DFT results

| formula | space group | system | theory | remark | result |
|---|---|---|---|---|---|
| hydroxylated monoclinic HfO2 (-111) facet with 2.3 terminal OH and 2.3 μ-OH groups per nm² | - | Cl atom (in Cl3HMoO; bonded to Mo, and to Hf of the surface; one of 2 alike) of the adsorbed product of the step O-MoCl4* + H2O → O-MoCl3(OH)* + HCl (earlier: MoCl5 binds at O-H and loses Cl as HCl), at a coverage of 0.76/nm² | PBEsol ΔSCF on r2SCAN+rVV10 geometries | not checked against measurements; the product may have lower forms | Cl 2p3/2 core-electron binding energy shift (ΔCEBE) relative to Cl bound to H in an isolated HCl molecule -3.35 eV |
| wurtzite zinc(II) oxide | P63mc, hexagonal | Zn-site Ta, charge state +3 | HSE06 (partly with r2SCAN force constants) + T-matrix | not checked against measurements; the defect's scattering is probably a little low; a charged defect's resonance can depend on the cell's size | lowest-lying phonon scattering resonance frequency, phase-shift derived, sharp or broad 1.6 THz |
| a Ge dangling bond (backed by two Si and one Ge) with added OH near the interface of SiO2 on relaxed Si0.5Ge0.5(001) | - | 0.5 Å into the Si0.5Ge0.5 from interface 2 | r²SCAN | one site in one model; the site was built around H, so may be tight; a lower structure may be missing; not checked against measurements | EB vs. free OH radical, positive if bound, constant charge 0 3.84 eV; E_bind (> 0 for bound) with respect to free OH•, EF at VBM(Si0.5Ge0.5) 3.75 eV; energy released on binding a free OH radical, Fermi level at the middle of the Si0.5Ge0.5 band gap 3.45 eV; binding energy of OH (positive for bound) referenced to the free OH radical, EF at the conduction-band minimum of Si0.5Ge0.5 3.15 eV |
| SiF4 on C-type (bixbyite) Y2O3(111) after fluorination to 3.1 bridging F per square nanometre | - | molecular adsorbate, areal density 0.52 nm⁻² | r2SCAN+rVV10 in VASP | not checked against measurements | binding energy to the surface (negative if bound) -2.23 eV |
| a single Cr adatom on Al(100) | - | - | transition-state theory on PBEsol with r2SCAN+rVV10's prefactor | the same calculation in r2SCAN+rVV10 missed its lab check on barriers; the prefactor is assumed, and may be tenfold off; only a scale, as the barrier is under 3 kT | surface exchange rate per path for the adatom at 400 °C 4.1e+11 s⁻¹ |
| amorphous gallium zinc oxide with an atomic Ga:Zn ratio of 1:2 | - | Ga atom (bonded to 5 O; 3.64 Å from the defect) at an O vacancy (charge 0; the missing O was bonded to 1 Ga and 2 Zn; nearest metals Ga at 1.5 Å, Zn at 1.5 Å, Zn at 2.1 Å, Ga at 3.2 Å and Zn at 3.4 Å) | LAK on r2SCAN geometries | such values missed their lab check; a learned potential made the glass; the sign means little, as η is near 1 | ⁷¹Ga quadrupole coupling C_Q (eQV_zz/h) -9.1 MHz |
| amorphous gallium zinc oxide with an atomic Ga:Zn ratio of 1:1 | - | Zn atom (with a share of the trapped electrons; neighbours O at 1.95, 2.07 and 2.10 Å; nearest metal Ga at 2.43 Å; 1.54 Å from the defect) at an O vacancy (charge 0; the missing O was bonded to 1 Ga and 2 Zn; nearest metals Ga at 1.4 Å, Zn at 1.5 Å, Zn at 1.8 Å, Ga at 3.3 Å and Ga at 3.4 Å) | r2SCAN ΔSCF | not checked against measurements; a learned potential made the glass | core-electron binding energy shift ΔCEBE of Zn 2p from the Zn mean in the defect-free film 0.48 eV |
| HfSiO4 | I41/amd | Al on Si's site next to B on Si's site, charge -1, spin 1/2, about Cs symmetry, nucleus: Si with 4 O at 1.63 to 1.64 Å, 4.15 Å from the atom with the most spin | HSE06 | the isotropic part lacks core polarization | ²⁹Si isotropic hf coupling (Axx + Ayy + Azz)/3 0.76 MHz; anisotropic ²⁹Si hyperfine constant b (A∥ = a + 2b) -0.18 MHz |
| antipolar orthorhombic (Pbca) Hf0.5Zr0.5O2 with La on 6.25% of the cation sites and P on 6.25% of the cation sites | - | stress-free, one quasi-random Hf14Zr14La2P2O64 cell | HSE06 on r2SCAN+rVV10 geometries | not checked against measurements | theoretical electronic band gap (counting any defect levels) 5.15 eV |
| ordered Hf0.5Zr0.5O2 | Pc, monoclinic | Ga–Ga defect pair (Ga_Hf–Ga_Hf), polar orthorhombic phase, Hf and Zr in alternate (001) planes, charge -1, spin 1/2, about C1 symmetry, nucleus: Ga with 6 O at 1.90 to 2.16 Å, part of the defect, 1.9 Å from the atom with the most spin | r2SCAN on HSE06 geometries | this charge is never the stable one | ⁶⁹Ga quadrupole coupling constant -19.3 MHz; net spin within the atom's Voronoi cell -0.010 electrons |
| 3C-silicon carbide | F-43m, cubic | N–C defect pair (N_C–C_Si), 3C, Q = +1 e, C3v geometry | PBEsol at r2SCAN's lattice | - | mean separation of the defect's carbon atom from 3 neighbouring carbon atoms 1.528 Å; interatomic distance d_N–Si from the defect N, averaged over 3 adjacent Si atoms 1.792 Å |
| θ-CuAl2 (112)[1-10] STGB with interstitial C | - | solute coverage of one atom per 0.83 nm² | RPBE | not checked against measurements; may depend strongly on the coverage; the fracture surfaces are metastable | Rice-Wang embrittlement energy per solute atom, signed negative for embrittlers and positive for cohesion enhancers, solute at its lowest-energy site on either fracture surface -0.09 eV |
| aqueous cleavage of the Si-O bond of Si(OH)2F-OH by F⁻ with NH4⁺ | - | extra explicit H2O: 3, etchant: 1 mol/L, preassociated, mechanism: associative | ωB97M-V/SMD//B3LYP-D4 | this method missed its lab check | ΔEel(separated reactants → reactant complex) -63.4 kJ/mol; electronic energy of the first transition state (Si-F bond formation) relative to the separated reactants -45.2 kJ/mol; electronic energy of intermediate 1 (adduct) referenced to the infinitely separated reactants -78.1 kJ/mol; electronic energy of TS2 (2 H transfers) relative to the separated reactants -11.9 kJ/mol; electronic energy of TS3 (Si–O bond cleavage and H transfer) relative to separated reactants -14.2 kJ/mol; product complex (PC) electronic energy relative to infinitely separated reactants -48.6 kJ/mol |
| amorphous phase of InGaZnO4 | - | reaction Zn-O + NH3 → Zn-NH2 + H-O of one molecule with one Zn-O bond, at one 1.97 Å bond picked for a low transition state, with the attacked Zn bonded to 5 O, and the leaving O to 2 Zn, 1 Ga and 1 In at angles of 91°, 104° and 148° to the bond | transition-state theory on r2SCAN+rVV10 | not checked against measurements; a learned potential made the glass; other bonds change too; may be several orders of magnitude too high; the search is unsure in glasses with a metal; the attacked bond doesn't fully break; includes a lasting rearrangement of the glass; a higher saddle may lie on the way; no tunnelling or back reaction | log₁₀ of the pseudo-first-order rate constant per bond in s⁻¹, in equilibrium with gas at 1 bar and 25 °C 2.9 |
| alpha-cristobalite SiO2 (101) surface carrying 4.9 × 10¹⁴ NH2/cm² | - | band of the Si-N stretch of NH2 bonded to Si (one mode per cell) at the reacting site before the step N-H* + SiMe3(NMe2) → N-SiMe3* + HNMe2, in-plane cell area of 1.6 nm² | PBEsol | not checked against measurements; one of several forms of this termination | infrared intensity per cell for polarization perpendicular to the surface 44 km/mol |
| initially bare Mo(211), after adsorbing 8.3 Br per nm² | - | reaction HBr(g) → Br(surface) + 1/2 H2(g), 0.97 nm² cell | r2SCAN+rVV10 | this method missed its lab check; r2SCAN+rVV10's magnetism here may be an artefact | mean differential reaction energy over the range from zero to this coverage -2.40 eV |
| Zn segregated at the Σ9 (221)[1-10] symmetric tilt grain boundary in fcc Rh | - | solute coverage of one atom per 0.87 nm² | r²SCAN | only its sign was checked against measurements; the host has moments that may be an artifact | solute-induced change in the work of separation per solute atom in the Rice-Wang model, solute staying where cleavage leaves it (negative = embrittling) -0.42 eV; change in work of separation per area, solute retained at the site exposed by cleavage -0.08 J/m^2 |
| osmium monosilicide | Pm-3m, cubic | free-standing [110] nanowire (d = 0.97 nm), modeled as a periodic Os12Si12 cell of 24 atoms | PBEsol on rescaled r2SCAN geometries | this method missed its lab check on elements' work functions | work function Φ 4.61 eV |
| OH-terminated anatase TiO2(001) (4.7 terminal OH nm⁻²) | - | N atom (in C4H13N2Si; bonded to 2 C and Si) of the adsorbed product of the step O-H* + SiH(NMe2)3 → O-SiH(NMe2)2* + HNMe2, at a coverage of 0.78/nm² | PBEsol ΔSCF on r2SCAN+rVV10 geometries | its lab check passed, but had no case like this; the real surface's full reconstruction is left out; the product may have lower forms | N 1s binding energy (referenced to the vacuum level of the adsorbate-free surface, calibrated to one measured line) 404.03 eV |
| TiN(111), with a full layer of O in the places of the next N | - | recoil ejection of N from the surface, T = 0 K, cell area A = 0.93 nm², outward recoil ⊥ surface, N bound to 6 substrate Ti atoms, height −2.18 Å relative to the topmost atom | PBEsol on r2SCAN geometries | not checked against measurements | unrelaxed binding energy of N (cost of removal as a neutral atom, all atoms fixed) 8.66 eV |
| zinc-blende Ge0.5Si0.5 | F-43m, cubic | Ge-site Li | DD-RSH-CAM | a further charge may be stable | highest stable charge state 0.00 e |
| Ir(acac)3* → Ir(CH3C(O)CC(CH3)O)(acac)2* + H* step on iridium (111) bearing 3.1 adsorbed C2H5 per nm² | - | 1.61 nm² cell, acac: acetylacetonate | harmonic transition-state theory on rev-vdW-DF2 | this method missed its lab check on clean surfaces' barriers; the barrier may be too high, as the path starts above the reactants' lowest state; may be too fast, as any rise to the separated fragments isn't counted | decadic logarithm of the forward rate coefficient in s⁻¹ at 200 °C 6.1; decadic logarithm of the forward rate coefficient in s⁻¹ at 300 °C 7.2; decadic logarithm of the forward rate coefficient in s⁻¹ at 400 °C 8.0 |
| germanium | Fd-3m, cubic | As replacing Ge at a full screw dislocation, Burgers vector 1/2⟨110⟩, line along ⟨110⟩, core structure: glide set, reconstructed with a double period, one defect per 16.1 Å of line | r²SCAN | this method missed its lab check in Si; the clean core has a lower form, which was corrected for; the clean dislocation would itself be charged | dislocation binding energy (positive = attractive), EF at 48% of the gap above the VBM, charge 0 at the core and +1 in the bulk 0.23 eV |
| amorphous indium gallium oxide with an atomic In:Ga ratio of 2:1 | - | Ga atom (neighbours O at 1.91, 1.91, 1.91 and 2.12 Å; H at 1.67 Å; nearest metal In at 3.13 Å; 1.67 Å from the defect) at an O vacancy holding two H (charge 0; as two H on metals; the missing O was bonded to 1 In and 2 Ga; nearest metals Ga at 1.9 Å, Ga at 2.0 Å, In at 2.5 Å, In at 3.1 Å and In at 3.3 Å) | r²SCAN | such values missed their lab check; a learned potential made the glass; the sign means little, as η is near 1 | ⁷¹Ga quadrupole coupling C_Q (eQV_zz/h) -15.3 MHz; EFG tensor asymmetry 0.95 |
| exchange reaction MoF5(g) + SiH2Cl2(g) → MoHF4(g) + SiHCl2F(g) | - | - | transition-state theory with Eckart tunneling on PW6B95-D3(BJ)//ωB97X-D3(BJ) (ωB97X-V for some structures) | not checked against measurements | log10 of the bimolecular rate constant in cm³/(molecule·s) at 100 °C (high-pressure limit) -20.1; log10 of the bimolecular rate constant in cm³/(molecule·s) at 200 °C (high-pressure limit) -19.1; log10 of the bimolecular rate constant in cm³/(molecule·s) at 300 °C (high-pressure limit) -18.4; log10 of the bimolecular rate constant in cm³/(molecule·s) at 400 °C (high-pressure limit) -17.9 |
| β-ZrF4(100) | - | ligand transfer F* + SiFCl3 → Cl* + SiF2Cl2, which hands Cl to a top Zr atom (originally bonded to 6 F), 1.54 nm² cell | HSE06-D3(BJ)//r2SCAN+rVV10 | r2SCAN+rVV10 missed its lab check on barriers | Ea from the adsorbed state 0.95 eV; transition-state energy relative to the separated reactants 0.26 eV; reverse activation barrier relative to the adsorbed products 0.83 eV; overall activation energy with desorption included, taken as the largest climb from any state to a later one 0.95 eV |
| first transition state (TS1) along the pathway by which H3PO4 breaks the Sc–N bond of ScCl2(H2O)-NHSc(OH)2(H2O) (a cluster representing ScN) in water | - | 3 further explicit waters, etchant at 1 mol/L, a path on which the metal first binds the new group; at this point: Sc-O forms | ωB97M-V/SMD//B3LYP-D4 | - | WBI of the Sc–N bond to the leaving group 0.49; net atomic charge of the scandium centre from intrinsic atomic orbitals 1.19 e; q_IAO(leaving N) -1.00 e; forming-bond Sc–O Wiberg index 0.06 |
| N substituting for O near the SiO2/Al0.25Ga0.75N interfaces on both polar faces | - | 5.6 Å into a-SiO2 from interface 1, where SiO2 meets the metal-polar (0001) face of Al0.25Ga0.75N, site with 2 bonds to Si | HSE06 | one site in one model; this method missed its lab check | Et − Ev (0/-1), a-SiO2 3.57 eV; energy from the 0/-1 transition level up to the amorphous SiO2 CBM 3.90 eV |
| SiH3SiH2 adsorbed on Ru/Si-terminated CsCl-type RuSi(110) precovered with 16.5 Ru per nm² | - | in-plane cell area 0.97 nm² | RPBE//rev-vdW-DF2 | the same calculation in rev-vdW-DF2 missed its lab check on clean surfaces; the program warned about an electronic state; an adsorbed state may be short-lived | formation energy relative to SiH4(g) and H2(g) -1.55 eV |
| zirconium orthosilicate | I41/amd, tetragonal | P–F defect pair (P_Si–F_O), charge -1, spin 1/2, about C1 symmetry, nucleus: Zr with 1 F at 2.10 Å and 7 O at 2.17 to 2.33 Å, 3.47 Å from the atom with the most spin | DD-PBE0 on HSE06 geometries | not checked against measurements; this charge is never the stable one | ⁹¹Zr nuclear quadrupole coupling constant (NQCC) -33.2 MHz |
| added Mo atom in a-Al3O3N | - | +1 charge state, Fermi level at the middle of the gap, averaged over supercells using the most stable site in each | HSE06 on r2SCAN geometries | not checked against measurements; a learned potential made the glass | E_sol (ref. free Mo atom) -2.11 eV |
| carbon on oxygen's site with extra fluorine near the interface of amorphous SiO2 on amorphous InGaZnO4, model 2 | - | 6.6 Å into the a-InGaZnO4 from interface 1 | HISS | one site in one model; includes a wider rearrangement of the stack; an unsure charge correction; not checked against measurements | reaction energy for defect passivation using F2 molecules as source or sink of atoms, Fermi level at the middle of the amorphous InGaZnO4 band gap (exothermic negative) -1.71 eV; energy change on passivation from HF, evolving 1/2 H2, with the Fermi level at midgap of amorphous InGaZnO4 (exothermic < 0) 1.33 eV |